Calculations on Ti<sub>8</sub>C<sub>2</sub>N (C2/m) with r²SCAN yield a D<sub>calc</sub> of 4.58 g/cm3, a formation energy ΔE<sub>cp</sub> relative to the most competing phases of 93 meV per atom, a cohesive energy per atom of 5.93 eV atom⁻¹ and a total density of states (TDOS) at E<sub>F</sub> of 0.65 per eV per atom.

Calculations on CoBe4 (I4/m) with r²SCAN yield a D<sub>calc</sub> of 3.88 g/cm3, a cohesive energy per atom of 4.14 eV atom⁻¹ and a total density of states (TDOS) at E<sub>F</sub> of 0.235 per eV per atom.

With r²SCAN, we obtain for LiWN<sub>2</sub> (P6<sub>3</sub>/mmc) a D<sub>calc</sub> of 9.46 g/cm3, a formation energy ΔE<sub>cp</sub> relative to the most competing phases of 108 meV per atom, a cohesive energy per atom of 5.47 eV atom⁻¹ and a total density of states (TDOS) at E<sub>F</sub> of 0.44 per eV per atom.

With r²SCAN, we obtain for CaMnNH (P21/m) a D<sub>calc</sub> of 3.43 g/cm3, a formation energy ΔE<sub>cp</sub> relative to the most competing phases of 37 meV per atom and a cohesive energy per atom of 3.82 eV atom⁻¹.

With GGA-PBEsol, we obtain for Ta<sub>4</sub>CN<sub>3</sub> (P-3m1) a D<sub>calc</sub> of 15.16 g/cm3, a formation energy ΔE<sub>cp</sub> relative to the most competing phases of 43 meV per atom and a total density of states (TDOS) at E<sub>F</sub> of 0.30 per eV per atom.

With r²SCAN, we obtain for NiBeAs (F-43m) a D<sub>calc</sub> of 6.28 g/cm3, a formation energy ΔE<sub>cp</sub> relative to the most competing phases of 96 meV per atom, a cohesive energy per atom of 4.04 eV atom⁻¹ and a total density of states (TDOS) at E<sub>F</sub> of 0.35 per eV per atom.

Calculations on Sc<sub>3</sub>ZnC (Pm-3m) with r²SCAN yield a D<sub>calc</sub> of 3.87 g/cm3, a formation energy ΔE<sub>cp</sub> relative to the most competing phases of 11 meV per atom and a total density of states (TDOS) at E<sub>F</sub> of 0.60 per eV per atom.

Calculations on Pd<sub>3</sub>Cu<sub>2</sub> (I4/mmm) with r²SCAN yield a D<sub>calc</sub> of 10.90 g/cm3, a cohesive energy per atom of 4.11 eV atom⁻¹ and a total density of states (TDOS) at E<sub>F</sub> of 0.655 per eV per atom.

Calculations on NaInSn<sub>2</sub>P<sub>4</sub> (I-4) with r²SCAN yield a D<sub>calc</sub> of 3.92 g/cm3, a formation energy ΔE<sub>cp</sub> relative to the most competing phases of 103 meV per atom and a cohesive energy per atom of 3.12 eV atom⁻¹.

Calculations on BiSe (R-3m) with HSE06+D3 yield a D<sub>calc</sub> of 9.15 g/cm3 and a formation energy ΔE<sub>cp</sub> relative to the most competing phases of 329 meV per atom. As measured, BiSe (P-3m1) has a density of 7.98 g/cm³.

Calculations on CoIrSb<sub>6</sub> (Pccm) with r²SCAN yield a D<sub>calc</sub> of 8.38 g/cm3, a formation energy ΔE<sub>cp</sub> relative to the most competing phases of 7 meV per atom and a cohesive energy per atom of 3.66 eV atom⁻¹.

With r2SCAN+U, we obtain for FeCrF<sub>6</sub> (P312) a D<sub>calc</sub> of 4.07 g/cm3.